Computed values

crystal & symmetry & case & theory & remark & result \\
\hline
amorphous In-Zn oxide (In:Zn = 1:3) & - & O atom (bonded to 1 In and 3 Zn at 1.96 to 2.23 Å), defect-free, quenched sample 4 & HSE06 on r²SCAN geometries & such values missed their lab check; a learned potential made the glass & C_Q(¹⁷O) -1.67 MHz \\
second transition state in the aqueous cleavage of the Si-Si bond of Si(OH)3-SiH3 (a cluster model of silicon) by HF & - & 3 further explicit waters, etchant at 1 mol/L, associative path; at this point: Si-Si breaks and 3 H transfers & B3LYP-D4/C-PCM & - & d(Si–Si) for the bond to the leaving group 3.446 angstrom; magnitude of the imaginary wavenumber 82 cm-1 \\
NiSi (nickel silicide) & #62 & structure type MnP, b < a < c, biaxial tension with ε$_{xx}$ = ε$_{yy}$ and σ$_{zz}$ = 0, z ⊥ (100) & RPBE & not checked against measurements; not well converged with the k-mesh, so an early peak may not be real & theoretical biaxial strength at the first true-stress peak 11.5 GPa; biaxial ε$_{eng}$ at σ$_{peak}$ 7 % \\
ZnInGaO$_{4}$ (zinc indium gallium oxide) & #160 & substitutional Nb on the Ga site, ordered approximant, +2 charged defect, excl. free-carrier scattering, directional avg. & HSE06 (partly with r²SCAN force constants) + T-matrix and Boltzmann transport & the same calculation in r2SCAN missed its lab check on dopants that give free carriers; the defect's scattering is probably a little low; the real, disordered material conducts heat much less well & defect density required to reduce the lattice thermal conductivity by 10% at 300 K 9.2e+19 cm⁻³ \\
amorphous Si$_{3}$N$_{4}$ with F and NH surface densities of 4.3 and 4.3 nm⁻², respectively & - & reaction N-H* + HfCp(NMe2)3 → N-Hf(C5H5)(NMe2)2* + HNMe2 (HfCp(NMe2)3 = (cyclopentadienyl)tris(dimethylamido)hafnium), 1.16 nm² periodic slab model & r²SCAN+rVV10 & not checked against measurements; its edge-sharing tetrahedra may be unusually reactive; one patch of a glass that a learned potential made; other bonds change too; the slab has a lower form & reaction energy from the separated reactants to the adsorbed products -1.54 eV; reaction energy from the separated reactants to the separated products -0.62 eV; gaseous product desorption energy 0.91 eV \\
W & Pm-3n & H migration by the interstitial mechanism & PBEsol on rescaled r²SCAN geometries & the same calculation in r2SCAN missed its lab check on activation energies & classical energy barrier to three-dimensional migration (no ZPE) 0.30 eV; activation energy for three-dimensional migration including r2SCAN zero-point energy 0.28 eV \\
OH-terminated α-cristobalite SiO$_{2}$(101) bearing 4.9 single Si–OH groups per square nanometer & - & C atom (in C2H5Zn; bonded to 2 H, C and Zn) of the adsorbed product of the step O-SiMe3* + ZnEt2 → O-ZnEt* + SiMe3Et (earlier: SiMe3(NMe2) binds at O-H and loses NMe2 as HNMe2), areal coverage of 0.61 per square nanometer & r²SCAN ΔSCF on r²SCAN+rVV10 geometries & its lab check passed, but had no case like this; the product may have lower forms & BE(C 1s) relative to E$_{vac}$ of the surface prior to adsorption (single-line experimental calibration) 289.69 eV \\
amorphous In-Ga-Zn oxide (In:Ga:Zn = 1:1:4) & - & Zn atom (with a share of the trapped electrons; neighbours O at 2.03, 2.03 and 2.04 Å; nearest metal Zn at 2.67 Å; 1.66 Å from the defect) at an O vacancy holding one H (charge -1; as H on metal; the missing O was bonded to 1 Ga and 2 Zn; nearest metals Zn at 1.6 Å, Zn at 1.7 Å, Zn at 2.1 Å, Zn at 2.2 Å and Zn at 3.3 Å) & LAK on r²SCAN geometries & such values missed their lab check; a learned potential made the glass; it may ionize in a larger cell; metals trap two of the electrons, and in HSE06 such forms are almost never as stable as charge +1; includes a lasting rearrangement of the glass & nuclear quadrupole coupling constant C_Q of ⁶⁷Zn 19.5 MHz; electric field gradient asymmetry parameter 0.12 \\